We ran r2SCAN meta-GGA on tungsten on the iron site (4-fold site) in cubic iron(II,III) oxide (Fd3̄m) (1 out of 12) and found that its energy of substitution is -0.37 eV.
When a neutral Al-on-As antisite (site 7 of 7) in In4GaAl2As7 (P1) (28-atom cell) is calculated with r2SCAN meta-GGA (remark: doubtful: the moment doesn't fit the electron count, so bands are partly filled on this k-mesh), the net spin magnetisation per cell is 0.553 μ_B and the max. atomic spin moment ms is 0.068 μ_B.
We ran WC on orthorhombic ordered Cd₀.₈Hg₀.₂S (Imm2) and found that its effective mass of electrons is 0.09 mₑ.
We ran r2SCAN meta-GGA on orthorhombic Nb₁₄RuPt (Cmmm) and found that its a-axis length is 6.553 Å, its lattice parameter b is 9.315 Å and its c lattice constant is 9.149 Å.
When the (010) surface of monoclinic ordered Hg₀.₂Zn₀.₈S₀.₆Te₀.₄ (Cm) (film thickness 6.1 Å) is calculated with optPBE-vdW (remark: doubtful: it includes the strain energy of another functional's geometry), the E_surf is 0.39 J m-2.
When Ca2YLu3O8 (Cm) is calculated with r2SCAN meta-GGA, the crystallographic density Dx is 7.157 g/cc, the mean nearest-neighbor separation is 2.221 Å, the a-axis length is 10.84 Å, the lattice parameter b is 3.257 Å, the c lattice constant is 10.81 Å and the lattice angle β of the conventional cell is 90.16 deg.
When a neutral vacancy on the selenium sublattice (4-fold site) in triclinic Sn₂Ge₅Se₃Te₄ (P1) (supercell size: 28 atoms, reference: pure elements) is calculated with r2SCAN meta-GGA, the ΔEf is 1.82 eV.
We ran r2SCAN meta-GGA on germanium on the gallium site in tetragonal MgIr₄Zn₂Ga (P4/mmm) (1 out of 4) and found that its DOS near EF (about ±0.4 eV) is 0.437 states/eV per atom.